Calculated properties

compound; method; remark; barrier along the proposed path, relative to the separately adsorbed reactants [eV]
surface reaction NH3(ads) + O(ads) → NH2(ads) + OH(ads) on Si-terminated PtSi(011) (lattice parameters b < a < c); RPBE//rev-vdW-DF2; "the surface itself rearranges; no saddle, as the path falls straight to the products; the top lies below the separated reactants or products"; -0.42